TaP in P-6m2, W substituting for Ta, 1 in 18 | DFT-PBE | density of states within about 0.4 eV of the Fermi level 0.178 states/eV per atom
InAlGa6N8 in Cm | DFT (r2SCAN) | mean distance from Al to its 4 nearest neighbours 1.912 Å | mean distance from In to its 4 nearest neighbours 2.102 Å
Au2P3 in C2/m | DFT-PBEsol | theoretical band gap 0.00 eV
Sb2STe2 in R3m, two-dimensional structure, 2 layers | BLYP (remark: doubtful) | ionization energy 3.96 eV